Simulation summary

With PBEsol on HSE06 geometries, we obtain for Nb on Hf's site next to Si on Hf's site in monoclinic HfO2 (P21/c) (charge -1, spin 1, about C1 symmetry) a net spin on all the Hf atoms of 0.19 electrons, a net spin on all the Nb atoms of 1.30 electrons, a net spin on all the O atoms of 0.49 electrons and a net spin on all the Si atoms of 0.03 electrons.